First-principles data

We ran DFT-r2SCAN on a Ca3RuO(221) slab [No. 221] and found that its surface energy per unit area is 0.93 J/m².